DFT results

ZnIn2VO6 [P1] | DFT-PBEsol | largest spin moment on one atom 0.769 μB
Al2SnWO8 [Cm], V(Al)⁰ (site 2 of 2), simulation box of 36 atoms | DFT-PBEsol | largest spin moment on one atom 0.374 μB
Li2UBr6 [P-31c], 2D sheet, thickness of 2 layers | HISS (remark: not the ground state) | largest spin moment on one atom 1.940 μB
Y2NiF8(110) surface [C2/m], 16.5 Å thick film | SOGGA | largest spin moment on one atom 1.692 μB
RuIr2Co9 [P-6m2], Fe substituting for Co (site 5 of 5), 11.1% Fe | HSE12s | largest spin moment on one atom 3.418 μB
Cs5Nb2S4Br9 [Immm], Nb(Br)⁰ (site 1 of 3), simulation box of 40 atoms | DFT-r2SCAN (remark: doubtful: two programs disagree under PBEsol) | largest spin moment on one atom 4.539 μB
MoGaO4 [I4_1md] | MS-PBEl | largest spin moment on one atom 0.879 μB
AgNCO [P2_1/m], Ta(Ag), 1/8 substitution | r2SCAN+D3(BJ) (remark: doubtful) | largest spin moment on one atom 0.725 μB
MgV2Cl6 [C2/m], sheet, 2 layers | HSE06+D3(BJ) (remark: not the ground state) | largest spin moment on one atom 2.643 μB
cubic boron nitride, Pt(B), 1/27 substitution | DFT-r2SCAN (remark: doubtful: differences from other cells or methods may come from unequal k-meshes, smearings or other settings) | largest spin moment on one atom 0.900 μB
Ta2MoCrN4(11-20) surface [P-6m2], 5.7 Å thick film | r2SCAN+rVV10 (remark: doubtful: the result may have an error that comes from the set-up or the analysis) | largest spin moment on one atom 2.451 μB
TaCrAlC(10-10) surface [P6_3mc], 5.1 Å thick film | DFT-r2SCAN (remark: doubtful: differences from other cells or methods may come from unequal k-meshes, smearings or other settings) | largest spin moment on one atom 2.595 μB